Computed values

PBEsol gives Sb substituting for P in HgAsP in R3m (1 in 16) a lattice constant a of 3.424 Å, a lattice constant c of 21.06 Å, a mean distance from the doped site to its 3 nearest neighbours of 2.706 Å and a change in volume per atom of -1.420 %.